First-principles data

Task: estimate the harmonic transition-state theory on RPBE//rev-vdW-DF2 result for the reaction Si2H6* → 2 SiH3* on Mo(110) precovered with 2.7 N(CH3)2 per nm² (1.12 nm² cell) (remark: only an estimate, as no saddle converged; may be too fast, as any rise to the separated fragments isn't counted; a reactant or product has no intact minimum).
Answer: log10 of the backward rate constant in s⁻¹ (300 °C, per site at unit coverages) -17.2

Q: What does harmonic transition-state theory on optB88-vdW//rev-vdW-DF2 give for *Ti(CH3)Cl3 → *Ti(CH3)Cl2 + *Cl on C54-TiSi2(111) (Si-terminated) (remark: the same calculation in rev-vdW-DF2 missed its lab check on barriers; a pose that displaces a surface atom is lower)?
A: The log10 of the backward rate constant in s⁻¹ (300 °C, per site at unit coverages) is 8.9.

Q: What does harmonic transition-state theory on RPBE//rev-vdW-DF2 give for the reaction CH3CHCH2* → CH2CHCH2* + H* on Rh(111) precovered with 9.9 CO per nm² (1.01 nm² cell)?
A: The log10 of the backward rate constant in s⁻¹ (300 °C, per site at unit coverages) is 8.8.

Q: What does harmonic transition-state theory on optB88-vdW//rev-vdW-DF2 give for the reaction Ru(CH2CHCHCH2)(PhEt)* + O* → Ru(cyclo[C(CH2CH2)CHCHCHCHCH])(CH2CHCHCH2)* + OH* on Ru(10-15) (PhEt: ethylbenzene) (remark: the same calculation in rev-vdW-DF2 missed its lab check on barriers; a bond is so stretched that an adsorbate may be little more than its pieces; only an estimate, as no saddle converged; further bonds break past the saddle)?
A: The log10 of the backward rate constant in s⁻¹ (300 °C, per site at unit coverages) is -9.8.

Task: estimate the harmonic transition-state theory on r2SCAN+rVV10//rev-vdW-DF2 result for the decomposition AlH2F* → AlHF* + H* over Al-terminated γ-TiAl(110) (remark: the same calculation in rev-vdW-DF2 missed its lab check on barriers; the slab's lower magnetic state isn't used).
Answer: log10 of the backward rate constant in s⁻¹ (300 °C, per site at unit coverages) 8.6 and log10 of the reaction probability per collision from the gas (300 °C) 0.0

Task: estimate the harmonic transition-state theory on RPBE//rev-vdW-DF2 result for the step Ti(C2H5)Br3* + H* → TiBr3* + C2H6* on Al3Ti(110) with Al termination (remark: the program warned about an electronic state).
Answer: log10 of the backward rate constant in s⁻¹ (300 °C, per site at unit coverages) -1.4

Task: estimate the harmonic transition-state theory on optB88-vdW//rev-vdW-DF2 result for the MoSi2(110) surface step Si3H8(a) → SiH3SiH2SiH2(a) + H(a) (tetragonal phase, Mo/Si-terminated) (remark: the same calculation in rev-vdW-DF2 missed its lab check on barriers; a bond is so stretched that an adsorbate may be little more than its pieces; it probably has a faster way to split).
Answer: log10 of the backward rate constant in s⁻¹ (300 °C, per site at unit coverages) 4.4

Task: estimate the harmonic transition-state theory on RPBE//rev-vdW-DF2 result for the reaction CuCl* → Cu* + Cl* on Al-terminated θ-CuAl2(001) precovered with 6.8 CH3 per nm² (1.46 nm² cell) (remark: the surface itself rearranges; the layer rearranges into a higher form than its reference, and a lower one may exist; an adsorbed atom has sunk below the surface; the saddle has no imaginary mode on a rigid slab).
Answer: log10 of the backward rate constant in s⁻¹ (300 °C, per site at unit coverages) 5.1

Task: estimate the harmonic transition-state theory on RPBE//rev-vdW-DF2 result for loss of one Cl atom from adsorbed SiCl3I to the surface, forming SiCl2I* and Cl*, on Si-terminated TaSi2(10-12).
Answer: log10 of the backward rate constant in s⁻¹ (300 °C, per site at unit coverages) -0.3 and log10 of the reaction probability per collision from the gas (300 °C) -13.1